{"compound": "CuH4NiO4", "space_group": "P-1", "method": "rVV10", "min. optical phonon freq. at Γ (imag. as negative) [cm-1]": -116.2}
{"compound": "CuAlO2", "space_group": "R3m", "method": "MACE-MPA-0 (machine-learned potential)", "min. optical phonon freq. at Γ (imag. as negative) [cm-1]": 101.3}
{"compound": "TiSeTe", "system": "atomically thin sheet", "method": "PBE", "min. optical phonon freq. at Γ (imag. as negative) [cm-1]": 71.84}
{"compound": "BN", "space_group": "Fmm2", "system": "-3% [001] uniaxial strain", "method": "LDA", "min. optical phonon freq. at Γ (imag. as negative) [cm-1]": 718.1}
{"compound": "trirutile-type Li2TiF6", "system": "-0.5% [100] uniaxial strain", "method": "PBE", "min. optical phonon freq. at Γ (imag. as negative) [cm-1]": 76.41, "mean electronic dielectric constant ε∞": 2.427, "directionally averaged long-wavelength refractive index": 1.558}
{"compound": "Zn2SeTe", "space_group": "P3m1", "system": "+1.5% (11-20) biaxial strain", "method": "Stillinger-Weber (force field)", "min. optical phonon freq. at Γ (imag. as negative) [cm-1]": 75.22}
{"compound": "trigonal Te", "system": "-2% (0001) biaxial strain", "method": "PBE+D4", "min. optical phonon freq. at Γ (imag. as negative) [cm-1]": 79.12}
{"compound": "ZnHgSeTe", "space_group": "P3m1", "method": "SevenNet-0 (machine-learned potential)", "min. optical phonon freq. at Γ (imag. as negative) [cm-1]": 32.55}